DFT results

Crystal, Space group, System, Functional, Remark, Result
Ba2 O6 Ru1 Sr1, #87, "nitrogen incorporated on the oxygen sublattice (NO) (6-fold site), substitution level 1/24", DFT (PBEsol), not the ground state, average DOS within approximately ±0.4 eV of the Fermi level 0.367 states/eV per atom; degree of spin polarisation around E_F 60.11 %; total magnetization of the cell 6.838 μ_B; largest on-site spin moment 1.065 μ_B
Nb1 S8 Se2 Sn4, #164, "bismuth incorporated on the tin sublattice (BiSn) (next to 3 S and 3 Se), substitution level 1/16", SG4, -, average DOS within approximately ±0.4 eV of the Fermi level 0.221 states/eV per atom
CaMgPd2Ga2, P-3m1, "Au substituting for Pd, 1 in 12", r2SCAN meta-GGA, -, average DOS within approximately ±0.4 eV of the Fermi level 0.396 states/eV per atom
Al6 Co1 Si2, #189, -, optB86b-vdW, -, average DOS within approximately ±0.4 eV of the Fermi level 0.245 states/eV per atom
N1 S3 Se3 Y8, #166, -, DFT (PBEsol), -, average DOS within approximately ±0.4 eV of the Fermi level 0.393 states/eV per atom
Al7 Ir4 Pb1 Ta4, #42, two solute atoms near each other, HSEsol, -, average DOS within approximately ±0.4 eV of the Fermi level 0.253 states/eV per atom
Ba3 Ir2 O9 Sc1, #164, -, r2SCAN meta-GGA, -, average DOS within approximately ±0.4 eV of the Fermi level 0.312 states/eV per atom; degree of spin polarisation around E_F -76.38 %; largest on-site spin moment 0.874 μ_B
L12 TiPt3, Pm-3m, -, MS1, -, average DOS within approximately ±0.4 eV of the Fermi level 0.580 states/eV per atom
In3 Se4, #166, -, PBEsol+D3(BJ), -, average DOS within approximately ±0.4 eV of the Fermi level 0.205 states/eV per atom
Y3AlN, Cmcm, "(110) surface, 13.6 Å film", vdW-DF3-opt2, -, average DOS within approximately ±0.4 eV of the Fermi level 0.825 states/eV per atom
Co1 Ni2 Pt2, #107, -, SOGGA11, -, average DOS within approximately ±0.4 eV of the Fermi level 1.446 states/eV per atom; degree of spin polarisation around E_F -45.22 %; largest on-site spin moment 1.824 μ_B
C6 Ca1, #194, "neutral carbon vacancy defect (VC), 42-atom host supercell", SCAN+rVV10, -, average DOS within approximately ±0.4 eV of the Fermi level 0.199 states/eV per atom
Ge4 Hf2 Ni4 Ti1, #71, "neutral hafnium vacancy defect (VHf), 33-atom host supercell", vdW-DF3-opt2, -, average DOS within approximately ±0.4 eV of the Fermi level 0.560 states/eV per atom
Al3 Ir14 Pt1, #65, middle one of the dopant pairs, DFT (PBEsol), -, average DOS within approximately ±0.4 eV of the Fermi level 0.854 states/eV per atom; energy change ΔE on forming the pair from isolated defects -0.006 eV
Ga1 Mo4 S8, #216, "selenium incorporated on the sulfur sublattice (SeS) (3-fold site), 12.5% Se-doped", BLYP, "doubtful: the cells may differ in a second way, such as a distortion that only some of them made, so their differences needn't come from the stated change", average DOS within approximately ±0.4 eV of the Fermi level 0.513 states/eV per atom
Cu1 Mg1 Ni1 Y1, #216, -, HSE12s, -, average DOS within approximately ±0.4 eV of the Fermi level 0.559 states/eV per atom
Co2 In3, #164, "nickel incorporated on the cobalt sublattice (NiCo), substitution level 1/12", DFT (PBEsol), -, average DOS within approximately ±0.4 eV of the Fermi level 0.956 states/eV per atom; degree of spin polarisation around E_F -17.61 %; largest on-site spin moment 0.414 μ_B
Mg1 P1 Pt1, #26, "oxygen incorporated on the phosphorus sublattice (OP) (site 1 of 2), substitution level 1/8", HSE06 hybrid DFT, -, average DOS within approximately ±0.4 eV of the Fermi level 0.219 states/eV per atom
Ge4 Ir1 La2 Ni3, #99, "neutral germanium-on-nickel antisite defect (GeNi) (5-fold site), 30-atom host supercell", HSE06 hybrid DFT, -, average DOS within approximately ±0.4 eV of the Fermi level 0.443 states/eV per atom
Mo2 Ta1 W1, #123, "neutral tantalum-on-tungsten antisite defect (TaW), 32-atom host supercell", DFT (PBEsol), -, average DOS within approximately ±0.4 eV of the Fermi level 0.493 states/eV per atom
Lu1 O6 Sr2 W1, #12, "neutral native oxygen interstitial (O_i), 30-atom host supercell", HSE06 hybrid DFT, -, average DOS within approximately ±0.4 eV of the Fermi level 0.166 states/eV per atom
Ti2Ir2Co2ZnGa, P-4m2, "Mo substituting for Ti (site 2 of 2), 1 in 8", r2SCAN meta-GGA, -, average DOS within approximately ±0.4 eV of the Fermi level 0.367 states/eV per atom; degree of spin polarisation around E_F 59.53 %; total magnetization of the cell 6.413 μ_B; largest on-site spin moment 1.302 μ_B
Nb1 Pd6 Sc1, #123, "platinum incorporated on the palladium sublattice (PtPd) (next to 4 Nb and 8 Pd), substitution level 1/24", HSE06 hybrid DFT, -, average DOS within approximately ±0.4 eV of the Fermi level 0.265 states/eV per atom
AuAgIn, P3m1, "Pb substituting for In (site 4 of 4), 1 in 16", HSE06 hybrid DFT, -, average DOS within approximately ±0.4 eV of the Fermi level 0.245 states/eV per atom